DFT results

formula	symmetry	case	theory	result
PtRh2Mg6	P-3m1	biaxial ε_∥ = +2%, (0001) plane	MS0	computed VBM–CBM gap 0.0 eV
Co2AuSn	P4/mmm	+2% biaxial strain in the (100) plane	r²SCAN	net magnetization 0.8 Bohr magnetons per atom
NiPt2Fe	P4/mmm	biaxial ε_∥ = +0.75%, (001) plane	PBEsol	N(E) within ~0.2 eV of E_F 0.881 states/eV per atom; mean Fermi speed 3.251 10⁵ m/s; spin polarisation of the electronic states near the Fermi level -55.35 %; maximum local spin moment 3.178 μB; strain energy 1.504 meV/atom; mean in-plane stress σ_∥ (positive = tensile) 2.354 GPa
Ba2Mg4GaSn3	P-4m2	-	r²SCAN	V/N 28 Å³ per atom
NaSeO4	P-1	-	MACE-MPA-0 (machine-learned potential)	V/N 15 Å³ per atom
BiMgTlI6	P312	-	HSE06	computed VBM–CBM gap 3.3 eV
Mo2V	P2_1/m	-	PET-OMat-S (machine-learned potential)	min. optical phonon freq. at Γ (imag. as negative) 135.0 1/cm
In3Cu4Mn	P3m1	-	PET-OMat-S (machine-learned potential)	Hill-averaged shear modulus G_H 13.81 GPa; VRH-averaged elastic modulus E 38.87 GPa; C11 94.36 GPa; C12 72.21 GPa; C13 44.35 GPa; C33 120.8 GPa